{"compound": "CoIr₂Nb", "space_group": "P4/mmm, no. 123", "method": "GGA-PBEsol", "volume [Å³ per atom]": 13.7}
{"compound": "LiNaPb2Cl6", "space_group": "R3", "system": "R3 order with 100% unlike pairs", "method": "HSE", "volume [Å³ per atom]": 27.3}
{"compound": "CoNiPt", "space_group": "P3m1, no. 156", "method": "r²SCAN", "volume [Å³ per atom]": 12.6}
{"compound": "Xe", "space_group": "Im-3m", "system": "at 3 GPa", "method": "HSE06+D3", "volume [Å³ per atom]": 46.1}